DFT results

* AlB₂Ca₂Rh₅ (P4/mbm, No. 127): r²SCAN mean Bader basin volume (Ca) 11.1 Å³, mean Bader basin volume (Rh) 18.5 Å³, mean Bader basin volume (Al) 7.8 Å³, mean Bader basin volume (B) 7.7 Å³